According to PBEsol, P_{S} (next to 2 Sn and 1 Ti) in rhombohedral S8Sn3Ti (space group No. 166) (substitution level 1/16) has a net magnetic moment of the simulation cell (spin only) of 0.996 μ_B and a highest spin moment of any atom of 0.289 μ_B.

According to MS-B86bl, the (100) surface plane of monoclinic I5In2Tl3 (space group No. 12) (t_film = 14.0 Å) (remark: doubtful: the cells may differ in a second way, such as a distortion that only some of them made, so their differences needn't come from the stated change) has a CBM depth below vacuum of 3.00 eV.

At the PBEsol level, orthorhombic AlHf2NZr (space group No. 36) shows a formation energy from the elements of -1.04 eV atom⁻¹.

According to PBEsol, the (110) surface plane of NaCl-type ILi (t_film = 6.3 Å) has an E_vac − E_VBM of 5.48 eV. In the lab, ILi (Fm-3m) shows an ionisation energy of 7.3 eV (photoemission threshold).